{"formula": "wurtzite GaN", "case": "(Mg_Ga + Mn_Ga) complex, charge 0, spin 3/2, about Cs symmetry, nucleus: Mn with 4 N at 1.81 to 1.94 Å, part of the defect and with the most spin", "xc": "r2SCAN on HSE06 geometries", "remark": "transition-metal guests' couplings missed their lab check; the orbital term is left out, and may be large", "⁵⁵Mn isotropic hyperfine coupling constant [MHz]": -67.3, "uniaxial hyperfine parameter b of manganese-55 (defined by A∥ = a + 2b) [MHz]": -36.8}
{"formula": "anatase (TiO2)", "case": "Mn_Ti defect, charge -1, spin 2, about D2d symmetry, nucleus: Mn with 6 O at 1.90 to 2.02 Å, part of the defect and with the most spin", "xc": "PBEsol on HSE06 geometries", "remark": "transition-metal guests' couplings missed their lab check; the orbital term is left out, and may be large", "⁵⁵Mn isotropic hyperfine coupling constant [MHz]": -127, "uniaxial hyperfine parameter b of manganese-55 (defined by A∥ = a + 2b) [MHz]": -27.5}